First-principles data

Formula; Symmetry; Theory; Elastic stiffness constant C33 [GPa]; Elastic stiffness constant C44 [GPa]; Poisson's ratio (Hill); v_L (polycrystal) [km/s]; Transverse wave speed c_T in a polycrystalline solid [km/s]; θ_D from the mean sound velocity [K]
ZnGeO3; R32; r²SCAN; 363.1; 74.79; 0.334; 7.076; 3.536; 552.5